Computed values

triclinic Pd13Ni2 (space group P-1) by r2SCAN => density of states within about 0.4 eV of the Fermi level 1.127 states/eV per atom, spin polarisation near the Fermi level -38.50 %, largest spin moment on one atom 1.245 μB